Relaxed structures from a DFT study of the Ga vacancy at the Ga core of the Lomer edge dislocation in GaAs (F-43m)

They can include metastable forms and reference structures, such as a clean host or a free molecule. Learned potentials proposed many of the starting structures, and made any amorphous part.

The defect in the dipole's cell (As280Ga279, net moment 0.7 μB), relaxed in r2SCAN:
559
Lattice="19.9079 -20.1493 -2.0116 19.9108 20.1493 1.9971 0 0 16.0337" pbc="T T T"
Ga 1.491 -0.822 -0.06
Ga 19.945 -18.02 -0.016
As 22.034 -16.575 -0.015
As 18.066 -16.527 -0.017
Ga 20.438 -12.271 -0.018
Ga 24.43 -12.298 -0.015
Ga 16.556 -12.172 -0.025
Ga 12.626 -11.979 -0.009
As 26.507 -10.89 -0.011
As 18.53 -10.768 -0.015
As 22.448 -10.826 -0.014
As 10.608 -10.667 -0.006
As 14.645 -10.696 -0.017
Ga 8.602 -6.656 -0.004
Ga 12.592 -6.676 -0.007
Ga 16.496 -6.568 -0.009
Ga 20.365 -6.484 -0.01
Ga 24.373 -6.475 -0.011
Ga 28.464 -6.379 -0.011
Ga 32.575 -6.378 -0.009
As 10.604 -5.364 -0.004
As 6.698 -5.2 -0.009
As 14.499 -5.225 -0.006
As 18.352 -5.041 -0.008
As 22.313 -5.031 -0.009
As 26.349 -4.977 -0.01
As 34.676 -4.979 -0.01
As 30.516 -4.854 -0.012
Ga 9.376 -1.233 -0.005
Ga 11.813 -1.237 -0.002
Ga 5.505 -0.8 -0.012
Ga 15.668 -0.819 -0.006
Ga 19.687 -0.741 -0.007
Ga 23.723 -0.697 -0.008
Ga 37.312 -0.714 -0.03
Ga 27.812 -0.618 -0.01
Ga 33.226 -0.622 -0.014
As 19.536 -19.407 1.991
Ga 22.255 -15.158 1.992
Ga 18.286 -15.108 1.991
As 20.323 -13.686 1.991
As 24.341 -13.747 1.992
As 16.471 -13.527 1.994
Ga 14.634 -9.352 1.995
Ga 18.529 -9.376 1.994
Ga 22.451 -9.382 1.993
Ga 26.496 -9.4 1.993
Ga 30.524 -9.398 1.994
Ga 10.603 -9.323 1.998
As 8.592 -8.003 2
As 12.627 -8.026 1.996
As 16.576 -7.941 1.995
As 20.466 -7.91 1.994
As 24.457 -7.936 1.993
As 28.505 -7.877 1.993
Ga 10.599 -4.03 1.999
Ga 14.379 -3.861 1.997
Ga 6.814 -3.847 2.002
Ga 18.157 -3.627 1.996
Ga 22.126 -3.599 1.995
Ga 26.216 -3.521 1.994
Ga 34.823 -3.523 1.991
Ga 30.524 -3.361 1.993
As 8.775 -2.514 1.997
As 12.429 -2.515 2.001
As 5.091 -2.201 1.998
As 16.107 -2.213 1.998
As 20.044 -2.148 1.997
As 24.052 -2.117 1.996
As 36.975 -2.12 1.987
As 28.215 -2.021 1.994
As 32.818 -2.023 1.992
Ga 8.165 1.905 1.997
Ga 13.03 1.911 2.001
Ga 4.035 2.071 1.975
Ga 17.17 2.099 1.999
Ga 21.185 2.149 1.998
Ga 25.121 2.211 1.997
Ga 35.913 2.196 1.984
Ga 28.783 2.687 1.993
Ga 32.249 2.685 1.994
As 10.611 3.105 2.001
As 6.228 3.464 1.996
As 14.983 3.462 2.002
As 19.091 3.585 2.001
As 23.061 3.644 1.999
As 26.761 3.941 1.996
As 34.275 3.931 1.991
As 30.515 4.286 1.995
Ga 8.606 7.722 2.006
Ga 12.631 7.722 2.002
Ga 16.701 7.868 2.002
Ga 20.691 7.908 2
Ga 24.582 8.02 1.996
Ga 28.497 8.184 1.993
As 10.616 9.248 2.004
As 14.624 9.266 2.001
As 18.678 9.341 2.001
As 22.598 9.409 1.998
As 26.489 9.489 1.995
Ga 24.591 13.64 1.98
Ga 16.745 13.674 2.007
Ga 20.752 13.697 2
As 18.786 15.112 2.011
As 22.735 15.182 1.958
Ga 19.942 -18.016 3.995
As 22.033 -16.573 3.997
As 18.064 -16.523 3.998
Ga 20.437 -12.27 4.002
Ga 24.43 -12.297 3.999
Ga 16.554 -12.17 4.014
Ga 12.623 -11.977 4.007
As 26.507 -10.89 3.997
As 18.529 -10.767 4.002
As 22.448 -10.826 3.999
As 10.606 -10.663 4.006
As 14.643 -10.694 4.008
Ga 8.61 -6.661 4.007
Ga 12.596 -6.678 3.999
Ga 16.497 -6.568 3.999
Ga 20.366 -6.485 3.999
Ga 24.374 -6.475 3.998
Ga 28.464 -6.38 3.997
Ga 32.576 -6.379 3.997
As 10.609 -5.365 4.003
As 6.706 -5.21 4.008
As 14.501 -5.225 4.001
As 18.353 -5.041 4
As 22.313 -5.031 3.999
As 26.35 -4.977 3.998
As 34.681 -4.976 3.996
As 30.517 -4.855 3.997
Ga 9.38 -1.237 4.002
Ga 11.816 -1.239 4.005
Ga 5.522 -0.822 4.009
Ga 15.669 -0.82 4.002
Ga 1.521 -0.745 4.012
Ga 19.686 -0.742 4.001
Ga 23.722 -0.697 4
Ga 37.31 -0.707 3.992
Ga 27.811 -0.618 3.999
Ga 33.224 -0.621 3.996
As 7.729 0.526 4.004
As 13.474 0.525 4.006
As 3.655 0.7 4.007
As 17.549 0.695 4.003
As 21.58 0.748 4.002
As 25.614 0.822 4.001
As 35.417 0.815 3.993
As 29.271 1.349 3.998
As 31.759 1.347 3.998
Ga 10.612 4.633 4.005
Ga 6.398 4.897 4.004
Ga 14.82 4.908 4.006
Ga 18.875 5.011 4.004
Ga 22.842 5.061 4.003
Ga 26.669 5.315 4
Ga 34.363 5.303 3.995
Ga 30.512 5.588 3.999
As 8.577 6.21 4.005
As 12.645 6.213 4.005
As 16.787 6.41 4.006
As 20.805 6.483 4.005
As 24.656 6.643 4.002
As 32.526 6.842 3.997
As 28.503 6.854 4.002
Ga 14.632 10.752 4.008
Ga 18.675 10.788 4.005
Ga 22.594 10.804 4.003
Ga 26.486 10.844 3.995
As 16.66 12.214 4.009
As 12.623 12.275 4.005
As 20.657 12.261 4.002
As 24.536 12.253 3.99
Ga 18.994 16.547 4.005
Ga 22.951 16.534 4
As 21.065 18.003 4.009
As 19.535 -19.412 5.988
Ga 18.317 -15.16 6.035
Ga 22.259 -15.17 6.015
As 20.329 -13.696 6.008
As 24.347 -13.75 6.001
As 16.497 -13.56 6.023
Ga 18.53 -9.37 6.006
Ga 22.453 -9.38 6.004
Ga 26.498 -9.401 6.002
Ga 30.522 -9.4 5.999
Ga 10.601 -9.32 6.012
Ga 14.627 -9.339 6.008
As 8.59 -8 6.015
As 12.62 -8.017 6.008
As 16.576 -7.937 6.005
As 20.468 -7.907 6.004
As 24.459 -7.936 6.002
As 28.505 -7.877 6.001
Ga 10.598 -4.03 6.006
Ga 14.379 -3.861 6.004
Ga 6.814 -3.846 6.015
Ga 18.156 -3.627 6.004
Ga 22.126 -3.599 6.003
Ga 26.216 -3.521 6.002
Ga 34.822 -3.523 6.001
Ga 30.524 -3.361 6.002
As 8.776 -2.513 6.006
As 12.427 -2.515 6.01
As 5.092 -2.199 6.022
As 16.106 -2.213 6.006
As 20.044 -2.148 6.005
As 24.052 -2.117 6.004
As 36.974 -2.12 5.999
As 28.215 -2.021 6.003
As 32.818 -2.023 6
Ga 8.165 1.905 6.013
Ga 13.03 1.91 6.01
Ga 4.035 2.074 6.037
Ga 17.169 2.099 6.007
Ga 21.184 2.149 6.006
Ga 25.121 2.211 6.005
Ga 35.912 2.197 6.001
Ga 28.783 2.687 6.003
Ga 32.249 2.685 6.002
As 10.611 3.105 6.009
As 6.229 3.464 6.012
As 14.983 3.461 6.011
As 19.09 3.585 6.009
As 23.061 3.643 6.007
As 26.761 3.941 6.004
As 34.274 3.931 6
As 30.516 4.285 6.002
Ga 8.605 7.721 6.004
Ga 12.629 7.718 6.008
Ga 16.703 7.867 6.01
Ga 20.693 7.908 6.009
Ga 24.584 8.022 6.007
Ga 28.491 8.193 6.006
As 10.615 9.247 6.006
As 14.622 9.261 6.009
As 18.68 9.341 6.011
As 22.601 9.411 6.01
As 26.483 9.503 6.009
Ga 24.617 13.602 6.011
Ga 16.749 13.677 6.01
Ga 20.753 13.68 6.011
As 18.801 15.12 6.011
As 22.763 15.124 6.014
As 18.134 -16.616 8.046
As 22.064 -16.605 8.004
Ga 20.441 -12.27 8.011
Ga 24.434 -12.301 8.009
Ga 16.552 -12.163 8.013
Ga 12.625 -11.977 8.014
As 26.509 -10.89 8.006
As 18.532 -10.766 8.009
As 22.452 -10.826 8.006
As 10.608 -10.666 8.015
As 14.641 -10.689 8.011
Ga 8.6 -6.656 8.02
Ga 12.589 -6.671 8.011
Ga 16.495 -6.565 8.008
Ga 20.366 -6.482 8.008
Ga 24.374 -6.475 8.006
Ga 28.464 -6.379 8.006
Ga 32.574 -6.38 8.004
As 10.6 -5.36 8.014
As 6.697 -5.197 8.027
As 14.498 -5.223 8.01
As 18.352 -5.039 8.009
As 22.313 -5.03 8.008
As 26.35 -4.977 8.006
As 34.675 -4.98 8.003
As 30.516 -4.854 8.006
Ga 9.376 -1.233 8.011
Ga 11.813 -1.239 8.014
Ga 5.506 -0.799 8.031
Ga 15.669 -0.82 8.01
Ga 19.687 -0.742 8.01
Ga 23.723 -0.697 8.008
Ga 37.31 -0.713 8.013
Ga 27.812 -0.618 8.007
Ga 33.226 -0.622 8.006
As 7.731 0.533 8.02
As 13.474 0.523 8.015
As 17.55 0.694 8.011
As 21.581 0.747 8.01
As 25.615 0.822 8.009
As 35.418 0.812 8.004
As 29.274 1.349 8.007
As 31.762 1.345 8.005
Ga 10.622 4.638 8.01
Ga 6.426 4.923 8.005
Ga 14.824 4.909 8.014
Ga 18.877 5.011 8.013
Ga 22.844 5.06 8.011
Ga 26.673 5.314 8.01
Ga 34.373 5.296 8.009
Ga 30.518 5.585 8.007
As 8.596 6.226 8.005
As 12.652 6.216 8.013
As 16.789 6.41 8.015
As 20.807 6.482 8.014
As 24.659 6.642 8.011
As 32.535 6.836 8.007
As 28.508 6.851 8.008
Ga 14.632 10.752 8.012
Ga 18.676 10.789 8.017
Ga 22.594 10.806 8.016
Ga 26.483 10.847 8.022
As 16.661 12.215 8.012
As 12.622 12.273 8.011
As 20.656 12.263 8.021
As 24.533 12.257 8.034
Ga 18.994 16.549 8.015
Ga 22.952 16.537 8.027
As 21.065 18.006 8.014
Ga 20.026 -18.16 8.071
Ga 1.49 -0.804 8.081
As 3.636 0.716 8.058
As 19.799 -19.779 9.993
Ga 22.259 -15.185 10.008
Ga 18.309 -15.145 10.01
As 24.347 -13.756 10.009
As 20.334 -13.698 10.009
As 16.491 -13.551 10.013
Ga 18.53 -9.369 10.011
Ga 22.454 -9.379 10.01
Ga 26.499 -9.4 10.01
Ga 30.524 -9.399 10.01
Ga 10.602 -9.321 10.018
Ga 14.627 -9.338 10.014
As 8.59 -8.002 10.022
As 12.619 -8.016 10.015
As 16.576 -7.935 10.012
As 20.469 -7.907 10.012
As 24.46 -7.935 10.01
As 28.506 -7.876 10.01
Ga 10.584 -4.026 10.017
Ga 14.376 -3.859 10.012
Ga 6.792 -3.828 10.03
Ga 18.155 -3.626 10.013
Ga 22.126 -3.598 10.012
Ga 26.216 -3.52 10.011
Ga 34.818 -3.525 10.006
Ga 30.524 -3.358 10.011
As 8.764 -2.502 10.019
As 12.421 -2.519 10.018
As 16.104 -2.212 10.015
As 20.043 -2.148 10.014
As 24.052 -2.117 10.013
As 36.957 -2.144 10.003
As 28.214 -2.021 10.011
As 32.815 -2.026 10.009
Ga 8.203 1.923 10.02
Ga 13.037 1.912 10.018
Ga 17.173 2.099 10.015
Ga 21.188 2.149 10.014
Ga 25.125 2.211 10.014
Ga 35.937 2.179 10.018
Ga 28.792 2.685 10.013
Ga 32.263 2.68 10.01
As 10.63 3.114 10.015
As 6.292 3.503 10.004
As 14.989 3.462 10.019
As 19.094 3.585 10.017
As 23.064 3.643 10.015
As 26.768 3.938 10.013
As 34.295 3.918 10.011
As 30.528 4.281 10.01
Ga 8.609 7.724 10.015
Ga 12.633 7.722 10.017
Ga 16.702 7.868 10.018
Ga 20.692 7.907 10.018
Ga 24.582 8.02 10.016
Ga 28.497 8.184 10.014
As 10.618 9.249 10.016
As 14.625 9.267 10.019
As 18.679 9.341 10.021
As 22.599 9.409 10.02
As 26.49 9.489 10.019
Ga 24.588 13.645 10.045
Ga 16.746 13.676 10.014
Ga 20.753 13.7 10.024
As 18.788 15.117 10.012
As 5.079 -2.162 10.051
Ga 4.14 2.109 10.093
As 22.731 15.193 10.074
Ga 20.037 -18.172 11.94
As 18.14 -16.626 11.967
As 22.066 -16.607 12.009
Ga 20.441 -12.27 12.008
Ga 24.434 -12.301 12.01
Ga 16.552 -12.163 12.012
Ga 12.626 -11.978 12.019
As 26.509 -10.89 12.014
As 18.532 -10.766 12.013
As 22.452 -10.826 12.012
As 10.608 -10.667 12.021
As 14.641 -10.69 12.015
Ga 8.602 -6.657 12.025
Ga 12.589 -6.67 12.018
Ga 16.495 -6.564 12.016
Ga 20.366 -6.482 12.015
Ga 24.375 -6.474 12.014
Ga 28.465 -6.378 12.015
Ga 32.578 -6.376 12.015
As 10.599 -5.359 12.021
As 6.697 -5.2 12.026
As 14.498 -5.222 12.018
As 18.352 -5.039 12.017
As 22.313 -5.03 12.016
As 26.35 -4.976 12.015
As 34.677 -4.977 12.014
As 30.517 -4.854 12.014
Ga 9.384 -1.228 12.023
Ga 11.82 -1.245 12.025
Ga 15.669 -0.819 12.019
Ga 5.488 -0.697 12.029
Ga 19.687 -0.741 12.018
Ga 23.724 -0.697 12.017
Ga 37.388 -0.742 12.007
Ga 27.815 -0.619 12.015
Ga 33.248 -0.627 12.012
As 13.475 0.524 12.023
As 7.762 0.552 12.023
As 17.551 0.694 12.02
As 21.582 0.747 12.018
As 3.599 0.764 12.022
As 25.617 0.822 12.018
As 35.469 0.78 12.01
As 29.284 1.343 12.014
As 31.777 1.34 12.014
Ga 10.627 4.64 12.022
Ga 6.433 4.921 12.022
Ga 14.827 4.91 12.023
Ga 18.878 5.01 12.021
Ga 22.844 5.059 12.02
Ga 26.673 5.312 12.017
Ga 34.373 5.295 12.012
Ga 30.521 5.581 12.015
As 8.6 6.229 12.022
As 12.655 6.218 12.023
As 16.791 6.412 12.023
As 20.807 6.482 12.022
As 24.659 6.64 12.019
As 28.511 6.846 12.017
As 32.536 6.835 12.013
Ga 14.637 10.76 12.023
Ga 18.674 10.794 12.022
Ga 22.586 10.809 12.024
Ga 26.486 10.841 12.022
As 16.664 12.226 12.026
As 24.536 12.246 12.029
As 12.623 12.275 12.022
As 20.651 12.269 12.027
Ga 19.03 16.581 11.989
Ga 22.87 16.68 12.094
As 20.943 18.166 12.185
As 19.54 -19.421 14.024
Ga 18.32 -15.166 13.98
Ga 22.26 -15.173 14.003
As 24.347 -13.751 14.016
As 20.33 -13.698 14.008
As 16.5 -13.564 13.999
Ga 18.53 -9.37 14.016
Ga 22.453 -9.38 14.016
Ga 26.498 -9.4 14.018
Ga 30.524 -9.399 14.021
Ga 10.602 -9.321 14.024
Ga 14.627 -9.339 14.018
As 8.59 -8.003 14.027
As 12.62 -8.017 14.021
As 16.576 -7.936 14.019
As 20.468 -7.907 14.019
As 24.459 -7.935 14.019
As 28.505 -7.876 14.019
Ga 10.587 -4.027 14.027
Ga 14.377 -3.86 14.023
Ga 6.79 -3.827 14.024
Ga 18.155 -3.626 14.021
Ga 22.126 -3.599 14.021
Ga 26.216 -3.52 14.019
Ga 34.823 -3.523 14.02
Ga 30.526 -3.358 14.017
As 8.765 -2.505 14.022
As 12.423 -2.52 14.032
As 5.075 -2.166 14.004
As 16.104 -2.212 14.024
As 20.043 -2.148 14.023
As 24.052 -2.117 14.021
As 36.965 -2.146 14.015
As 28.215 -2.021 14.02
As 32.817 -2.025 14.017
Ga 8.203 1.923 14.025
Ga 13.037 1.914 14.026
Ga 4.141 2.105 13.956
Ga 17.173 2.099 14.024
Ga 21.188 2.149 14.023
Ga 25.126 2.21 14.022
Ga 35.939 2.177 14.001
Ga 28.793 2.685 14.016
Ga 32.265 2.678 14.018
As 10.631 3.114 14.03
As 6.292 3.502 14.038
As 14.989 3.463 14.027
As 19.094 3.585 14.026
As 23.064 3.642 14.024
As 26.768 3.938 14.02
As 34.297 3.916 14.013
As 30.53 4.279 14.018
Ga 8.609 7.724 14.028
Ga 12.633 7.723 14.027
Ga 16.703 7.869 14.027
Ga 20.69 7.908 14.026
Ga 24.582 8.02 14.023
Ga 28.497 8.183 14.02
As 10.618 9.249 14.028
As 14.625 9.268 14.027
As 18.679 9.344 14.027
As 22.597 9.408 14.026
As 26.489 9.488 14.023
Ga 24.595 13.632 14.027
Ga 16.767 13.7 14.027
Ga 20.73 13.713 14.027
As 18.791 15.161 14.028
As 22.736 15.165 14.031
As 20.948 18.151 15.864
As 7.73 0.533 16.023
As 13.474 0.526 16.031
As 3.635 0.712 15.988
As 17.55 0.695 16.029
As 21.581 0.748 16.027
As 25.615 0.822 16.027
As 35.419 0.81 16.016
As 29.274 1.349 16.023
As 31.762 1.346 16.024
Ga 10.623 4.639 16.034
Ga 6.426 4.922 16.038
Ga 14.825 4.91 16.031
Ga 18.877 5.011 16.029
Ga 22.843 5.06 16.028
Ga 26.673 5.312 16.023
Ga 34.374 5.294 16.014
Ga 30.521 5.581 16.021
As 8.596 6.226 16.038
As 12.652 6.217 16.032
As 16.789 6.411 16.031
As 20.807 6.482 16.03
As 24.659 6.64 16.026
As 28.51 6.846 16.023
As 32.537 6.834 16.018
Ga 14.637 10.76 16.03
Ga 18.674 10.794 16.032
Ga 22.586 10.809 16.027
Ga 26.486 10.841 16.025
As 16.663 12.225 16.028
As 24.536 12.246 16.024
As 12.623 12.276 16.031
As 20.65 12.269 16.027
Ga 22.866 16.67 15.98
Ga 19.039 16.576 16.072
